WC run on Cd2Sc3InO8 in R-3m (remark: doubtful: it includes the strain energy of another functional's geometry) finished: energy relative to the composition-weighted average of CdIn2O4 and CdSc2O4 in their Fd-3m forms = 19.76 meV atom⁻¹